* 4H-silicon carbide, interstitial gold atom (Auᵢ), at the energy minimum of the migration path: DFT-PBEsol (remark: a rival form or path lies close; not checked against measurements) relaxation volume for q = -1, EF at the VBM 20.6 Å^3, relaxation volume for q = -1, EF at the CBM 20.4 Å^3
* Os₂Al₃ (I4/mmm, tetragonal), interstitial chlorine atom (Clᵢ): DFT (r2SCAN) point-defect relaxation volume from a 245-site supercell calculation 21.8 Å^3, nearest defect atom–Al distance 2.18 Å, Bader charge of the Cl defect atom -1.04 e
* Nb (niobium) (Im-3m, cubic), substitutional gallium dopant (Ga_Nb): DFT (r2SCAN) (remark: the same calculation in PBEsol missed its lab check) trace of the relaxation volume tensor -3.3 Å^3, slope of the defect formation energy versus biaxial strain in the (110) plane (tensile positive) 17 meV/%, dE_f/dε (uniaxial stress ∥ [100], tensile ε > 0) 11 meV/%
* c-indium(III) oxide, cobalt replacing indium (Co_In), lowest-energy structure taken separately for each charge: DFT (r2SCAN) (remark: not checked against measurements) relaxation volume in charge state 0 -7.7 Å^3
* InGaZnO₄ (IGZO) (P2/m, monoclinic), selenium replacing oxygen (Se_O), ordered cation arrangement, most stable geometry at each charge q: DD-r2SCAN (remark: not checked against measurements) relaxation volume for q = +2, EF at the VBM 21.6 Å^3, relaxation volume for q = +2, EF at the CBM 29.0 Å^3, strain derivative of the defect formation energy, dE_f/dε, for biaxial tension in the (001) plane, q = +2, EF at the VBM 3 meV/%, linear coefficient of E_f(ε) for uniaxial stress in the [100] direction, ε > 0 in tension, charge state +2, εF at the VBM -15 meV/%
* cubic zinc sulphide, germanium replacing zinc (Ge_Zn), lowest-energy structure taken separately for each charge: DD-r2SCAN (remark: not checked against measurements) relaxation volume in charge state 0 14.3 Å^3, slope of the defect formation energy versus biaxial strain in the (001) plane (tensile positive) for charge state 0 -57 meV/%, strain derivative of the defect formation energy under uniaxial tension along [110], charge state 0 -29 meV/%
* HfZrO₄ (HZO) (Pc, monoclinic), copper replacing hafnium (Cu_Hf), ordered alloy, lowest-energy configuration for each charge state: hybrid DFT (HSE06) (remark: not checked against measurements) relaxation volume for q = -3, EF at the VBM 8.5 Å^3, relaxation volume for q = -3, EF at the CBM 3.3 Å^3, strain derivative of the defect formation energy, dE_f/dε, for biaxial tension in the (001) plane, q = -3, EF at the VBM -97 meV/%, linear coefficient of E_f(ε) for uniaxial stress in the [100] direction, ε > 0 in tension, charge state -3, εF at the VBM 21 meV/%
* c-silicon, aluminum–cobalt complex (Al_Si–Coᵢ), lowest-energy structure taken separately for each charge: DD-r2SCAN relaxation volume in charge state 0 7.3 Å^3, slope of the defect formation energy versus biaxial strain in the (001) plane (tensile positive) for charge state 0 -57 meV/%, strain sensitivity of the defect formation energy under [110] uniaxial tensile stress, signed minimum over orientations (q = 0) -35 meV/%, strain derivative of the defect formation energy for uniaxial stress along [110] (tensile strain positive), charge state 0, maximum over defect orientations -18 meV/%
* wurtzite AlN (P63mc), Zr on Al's site next to interstitial H, in its lowest form at each charge: DD-r2SCAN (remark: the pair may not be bound; not checked against measurements) relaxation volume for q = +2, EF at the VBM 10.6 Å^3, relaxation volume for q = +2, EF at the CBM 24.7 Å^3, strain derivative of the defect formation energy, dE_f/dε, for biaxial tension in the (001) plane, q = +2, EF at the VBM -75 meV/%, dE_f/dε for uniaxial stress ∥ [100] (ε > 0 in tension, q = +2, EF = E_VBM, min. over orientations) -29 meV/%, max ∂E_form/∂ε for [100] uniaxial stress, tension positive, maximum taken over orientations, charge state q = +2, εF = VBM -26 meV/%
* hexagonal La2O3 (P-3m1), Y on La's site, in its lowest form at each charge: hybrid DFT (HSE06) (remark: not checked against measurements) relaxation volume for q = -1, EF at the VBM -3.2 Å^3, relaxation volume for q = -1, EF at the CBM -4.0 Å^3
* AlSb (aluminum antimonide) (F-43m, cubic), Al-site Ga at the (111) ISF, charge state 0: r2SCAN (VASP) ΔV_rel at a site remote from the fault plane -1.3 Å^3
* face-centered cubic aluminum, substitutional hafnium dopant (Hf_Al): DFT-PBEsol (remark: this method missed its lab check) trace of the relaxation volume tensor 5.7 Å^3, slope of the defect formation energy versus biaxial strain in the (111) plane (tensile positive) -33 meV/%, dE_f/dε (uniaxial stress ∥ [100], tensile ε > 0) -9 meV/%